[SCAN] BaHfTa2O8 (space group P-3m1): electron effective mass = 0.96 m_e
[r2SCAN meta-GGA] ordered AlSb₀.₅As₀.₅ (space group R3̄m): formation energy = -0.16 eV/atom
[PET-OMat-S (machine-learned potential)] NiPtFeSi₃ (space group Pmm2): formation energy = -0.29 eV/atom
[PET-OMat-S (machine-learned potential)] tetragonal CsO2 (space group I4/mmm), -1.2% biaxial strain in the (001) plane: energy relative to the unstrained cell = 1.042 meV/atom, mean in-plane stress, positive in tension = -0.582 GPa
[DFT (PBEsol)] TiMnF₆ (space group P1̄), -3% biaxial strain in the (010) plane, other dimensions held: calculated band gap = 1.07 eV
[TASK] CTe₂ (space group Pbcn), at 0.5 GPa (remark: doubtful): electron effective mass = 0.69 m_e
[optB88-vdW] Cu₂AgPSe₄ (space group P4̄2m), on the lattice of AgCu2VSe4: density of states within about 0.2 eV of the Fermi level = 0.969 states/eV per atom
[LAK] SrKGeO₃F (space group P6̄m2) (remark: doubtful): hole mass (harmonic mean over directions) = 1.601 m_e
[rev-vdW-DF2] ordered Si₀.₈Ge₀.₂S₀.₂Se₁.₈ (space group Cm): volume = 21.7 Å³/atom
[TM] TaSn3S7Te (space group P3m1): calculated band gap = 0.00 eV
[r2SCAN meta-GGA] RhAg3Cu4 (space group P2/m), +2.4% biaxial strain in the (001) plane: longest distance from Ag to its first shell of neighbours = 2.812 Å, strain normal to the (001) plane = -2.040 %
[rev-vdW-DF2] SnGeO₃ (space group P2₁/m) (remark: doubtful: it relaxed to a cell whose proportions differ from the given one's by over 8%): volume = 13.7 Å³/atom
[r2SCAN meta-GGA] Ga₂ScN₃ (space group Amm2): hole mass (harmonic mean over directions) = 0.316 m_e
[vdW-DF-cx] Ta2MoWSi2C6 (space group Cm), -1.2% biaxial strain in the (001) plane: density of states within about 0.4 eV of the Fermi level = 0.420 states/eV per atom
[SevenNet-l3i5+D3(BJ) (machine-learned potential)] LaFI₂ (space group P6₃/mmc): elastic constant C44 = 4.88 GPa, Poisson's ratio (Hill average) = 0.307
[PET-OMat-S (machine-learned potential)] Mg5ZnSe5Te (space group P3): volume = 27.5 Å³/atom